Calculated properties

Task: estimate the DFT-r2SCAN result for PbSe2 (I4/mcm) (+1.5% biaxial strain in the (001) plane, other dimensions held) (remark: without LO-TO splitting).
Answer: top optical phonon 265 cm-1